First-principles data

| Compound | Space group | System | Method | Volume [Å³/atom] |
|---|---|---|---|---|
| HfZrTa2NbC5 | Imm2 | -1.5% biaxial strain in the (001) plane | PET-OMAD-S (machine-learned potential) | 11 |
| rhombohedral CdSnPb2Te4 | R-3m, rhombohedral | - | SevenNet-0 (machine-learned potential) | 33 |